Calculated properties

crystal & symmetry & system & theory & remark & result \\
\hline
InAlWO6 & P-31c & (0001) in-plane biaxial strain of +2% & PBEsol & - & lowest optical phonon at the zone centre (negative if imaginary) 100.1 cm⁻¹; mean electronic relative permittivity 5.196; long-wavelength refractive index (mean over directions) 2.280; birefringence (extraordinary less ordinary index) -0.146 \\
Hf$_{2}$VNbN$_{4}$ & P3m1, no. 156 & - & PBEsol & - & resistivity at 300 K 57.1 μΩ cm \\
Cu$_{2}$ZnSnSe$_{3}$Te & Cm, no. 8 & (001) plane strained biaxially by -2.4% & HSE06 & doubtful & calculated smallest direct gap 0.609 eV \\
HfTeSe & C2/m, no. 12 & at p = 2 GPa & HSE06+D3(BJ) & - & calculated band gap 0.00 eV \\
AlNbO$_{4}$ & P2/c, no. 13 & - & PET-OMAD-S (machine-learned potential) & - & shear modulus (Hill average) 81.26 GPa; Young's modulus (Hill average) 215.3 GPa; energy relative to the C2/m structure 13.19 meV/atom; Poisson's ratio (Hill average) 0.325; longitudinal speed of sound in a polycrystal 7.852 km/s; transverse speed of sound in a polycrystal 4.003 km/s \\
Mg$_{7}$ZnSn$_{4}$ & P$\bar{4}$3m, no. 215 & - & r2SCAN & - & formation energy -0.20 eV/atom \\
TiSiC$_{2}$ & P6$_{3}$mc, no. 186 & - & PBEsol & - & elastic constant C13 129.9 GPa; elastic constant C33 243.5 GPa; elastic constant C44 54.54 GPa; Poisson's ratio (Hill average) 0.320; longitudinal speed of sound in a polycrystal 8.959 km/s; transverse speed of sound in a polycrystal 4.609 km/s \\
SrLaPt2P2 & P-3m1 & - & vdW-DF-cx & - & calculated band gap 0.00 eV \\
Pb$_{4}$Hg$_{2}$Se$_{3}$Te$_{3}$ & Cm, no. 8 & - & SevenNet-l3i5 (machine-learned potential) & - & lowest optical phonon at the zone centre (negative if imaginary) 14.13 cm⁻¹ \\
GaAl$_{3}$N$_{4}$ & P$\bar{4}$3m, no. 215 & (111) plane strained biaxially by -0.75% & PET-OMAD-S+D3(BJ) (machine-learned potential) & - & energy relative to the unstrained cell 1.733 meV/atom; mean in-plane stress, positive in tension -3.575 GPa \\
TaMnRu$_{2}$ & P4/mmm, no. 123 & - & r2SCAN & - & formation energy -0.40 eV/atom \\
NbWSSe$_{3}$ & P3m1, no. 156 & (0001) plane strained biaxially by +0.8% & HSEsol & - & density of states within about 0.2 eV of the Fermi level 0.405 states/eV per atom \\